First-principles data

We ran DFT (r2SCAN) on monoclinic YSc4N5 in No. 12 ((001)-plane biaxial strain: -2%) and found that its longest N–neighbour distance in the first coordination sphere is 2.385 angstrom and its strain component in the direction normal to (001) is 1.090 %.
When monoclinic W6MoN7 in No. 8 ([010] axis strained uniaxially by +1%) is calculated with DFT (PBE), the longest N–neighbour distance in the first coordination sphere is 2.253 angstrom and the mean ε_trans is -0.242 %.